Calculated properties

Calculations on Be$_4$HgS$_5$ [I-4m2, no. 119] with HSE06 hybrid DFT (remark: without LO-TO splitting) yield a top zone-centre optical mode of 647 1/cm.
Calculations on AsCu$_3$ [Pm-3m, no. 221] with rev-vdW-DF2 (remark: without LO-TO splitting) yield a top zone-centre optical mode of 316 1/cm.
With MACE-MPA-0 (machine-learned potential), we obtain for FeCu2Ga4 [I4/mmm] (-1% biaxial strain in the (100) plane) (remark: without LO-TO splitting) a top zone-centre optical mode of 258 1/cm.
With DFT (PBEsol), we obtain for Cr$_3$MoNb$_2$ [R-3m, no. 166] (+1% (0001) biaxial strain) (remark: without LO-TO splitting) a top zone-centre optical mode of 399 1/cm.
With r2SCAN+D3(BJ), we obtain for GeSSe$_5$Sn$_2$ [P3m1, no. 156] (strained +3.6% in shear between [11-20] and [1-100]) (remark: without LO-TO splitting) a top zone-centre optical mode of 330 1/cm.
Calculations on GeNi$_5$ [C2/m, no. 12] with MACE-MPA-0 (machine-learned potential) (remark: without LO-TO splitting) yield a top zone-centre optical mode of 261 1/cm.
With Stillinger-Weber (force field), we obtain for Hg$_2$S$_2$Te$_3$Zn$_3$ [R3m, no. 160] (strained +1.5% in shear between [1-100] and [11-20]) (remark: without LO-TO splitting) a top zone-centre optical mode of 402 1/cm.
Calculations on AuInTe2 [I-42d] with optB88-vdW (remark: without LO-TO splitting) yield a top zone-centre optical mode of 164 1/cm.
With DFT-LDA, we obtain for AgInCl4 [I-4] (remark: without LO-TO splitting) a top zone-centre optical mode of 315 1/cm.
With HSEsol, we obtain for Cu$_5$Ge [R32, no. 155] (remark: without LO-TO splitting) a top zone-centre optical mode of 241 1/cm.
Calculations on CHfN$_2$Nb$_2$ [I4mm, no. 107] with DFT (PBEsol) (remark: without LO-TO splitting) yield a top zone-centre optical mode of 675 1/cm.
Calculations on KAlS2 [I-42d] with rev-vdW-DF2 (remark: without LO-TO splitting) yield a top zone-centre optical mode of 441 1/cm.
Calculations on AlGa$_3$P$_2$Sb$_2$ [Cmm2, no. 35] (ε_[001] = +4.5%, uniaxial) with r2SCAN meta-GGA (remark: without LO-TO splitting) yield a top zone-centre optical mode of 379 1/cm.
Calculations on Pt$_3$Ru [Pm-3m, no. 221] with HSE06 hybrid DFT (remark: without LO-TO splitting) yield a top zone-centre optical mode of 196 1/cm.
Calculations on Al$_4$ScW$_2$ [I4/mmm, no. 139] with DFT (PBEsol) (remark: without LO-TO splitting) yield a top zone-centre optical mode of 436 1/cm.
With r2SCAN meta-GGA, we obtain for Pb$_2$S$_5$SeZn$_4$ [R3m, no. 160] (using the Hg$_2$Zn$_4$S$_5$Se cell parameters) (remark: without LO-TO splitting) a top zone-centre optical mode of 384 1/cm.
Calculations on SrCaBr2 [R-3m] (+3% uniaxial strain along [1-100]) with PET-OMat-S (machine-learned potential) (remark: without LO-TO splitting) yield a top zone-centre optical mode of 148 1/cm.
With r2SCAN meta-GGA, we obtain for Bi$_2$O$_2$Se [I4/mmm, no. 139] (remark: without LO-TO splitting) a top zone-centre optical mode of 433 1/cm.
With DFT (PBEsol), we obtain for As$_3$Ga$_5$P$_2$ [I-4m2, no. 119] (remark: without LO-TO splitting) a top zone-centre optical mode of 356 1/cm.
Calculations on CaLaRu$_2$Sn$_2$ [P4mm, no. 99] (+3% (001) biaxial strain) with HSE06 hybrid DFT (remark: without LO-TO splitting) yield a top zone-centre optical mode of 198 1/cm.
With PET-OMat-S (machine-learned potential), we obtain for NaCdIrH6 [F-43m] (remark: without LO-TO splitting) a top zone-centre optical mode of 2076 1/cm.
Calculations on GeSi$_5$ [Imm2, no. 44] (ε_[010] = -0.75%, uniaxial) with r2SCAN meta-GGA (remark: without LO-TO splitting) yield a top zone-centre optical mode of 513 1/cm.
Calculations on IrV [Pmma, no. 51] (using the CrIr cell parameters) with DFT (PBEsol) (remark: without LO-TO splitting) yield a top zone-centre optical mode of 297 1/cm.
Calculations on AlBNP [Pmm2, no. 25] (-3% biaxial strain parallel to (010), zero out-of-plane strain) with CHGNet 0.3.0 (machine-learned potential) (remark: doubtful: it relaxed to a cell whose proportions differ from the given one's by over 8%; without LO-TO splitting) yield a top zone-centre optical mode of 541 1/cm.
Calculations on TiTaInC [P63mc] with HSE06 hybrid DFT (remark: without LO-TO splitting) yield a top zone-centre optical mode of 667 1/cm.
With DFT (PBEsol), we obtain for BCaO$_3$ [P1, no. 1] (remark: without LO-TO splitting) a top zone-centre optical mode of 1425 1/cm.
Calculations on CdSeTeZn [P3m1, no. 156] with DFT (PBEsol) (remark: without LO-TO splitting) yield a top zone-centre optical mode of 219 1/cm.
With DFT (PBEsol), we obtain for C$_3$Nb$_3$W [R3m, no. 160] (remark: without LO-TO splitting) a top zone-centre optical mode of 684 1/cm.
With vdW-DF-cx, we obtain for 1T-S$_2$Ti (remark: without LO-TO splitting) a top zone-centre optical mode of 377 1/cm.
With DFT (PBEsol), we obtain for MgScPtCu [F-43m] (remark: without LO-TO splitting) a top zone-centre optical mode of 286 1/cm.
Measurements on unstrained PbTiO3 (tetragonal, P4mm) find a highest zone-centre phonon of 794 cm⁻¹ (single crystal, A1(LO3) mode, Raman). With HSE12, we obtain for PbTiO3 [Pm-3m] (on the lattice of PbWO3) (remark: without LO-TO splitting) a top zone-centre optical mode of 455 1/cm.
With DFT (PBEsol), we obtain for BrCa$_4$ClH$_6$ [C2/m, no. 12] (+0.75% (010) biaxial strain) (remark: without LO-TO splitting) a top zone-centre optical mode of 1115 1/cm.